Simulation summary

SiO2(101) (α-cristobalite, 4.9 single silanols/nm²), band of the O-H stretch of hydrogen-bonded OH bonded to Si (the lower in wavenumber of 2 such; one mode per cell) at the reacting site after the step O-H* + Hf(OMe)4 → O-Hf(OMe)3* + MeOH, A_cell = 1.6 nm² by rev-vdW-DF2 (remark: the product may have lower forms) => average interatomic distance in the bonds that stretch 0.999 Å
clean Si(001)-2×1, band of the antisymmetric Si-H stretch of SiH2 bonded to C and Si (one mode per cell) at the reacting site after the step Si2H6(g) → Si2H5* + H* (at the two atoms of one dimer (bare Si and bare C)), 2.4 nm² cell by r2SCAN+rVV10 (remark: the product may have lower forms) => average interatomic distance in the bonds that stretch 1.488 Å, Cartesian interatomic force constant along the bond 16.1 eV/Å²
β-Si3N4(0001) with surface densities of 6.0 nm⁻² for NH2 and 6.0 nm⁻² for NH, band of the symmetric C-H stretch of CH3 bonded to C (mixed with the antisymmetric C-H stretch of CH3 bonded to O; 2 modes per cell) at the reacting site after the step N-H* + Hf(MeCp)2Me(OMe) → N-Hf(MeCp)2(OMe)* + CH4, A_cell = 1.5 nm² by r2SCAN+rVV10 (remark: the product may have lower forms) => average interatomic distance in the bonds that stretch 1.094 Å, Cartesian interatomic force constant along the bond 29.5 eV/Å²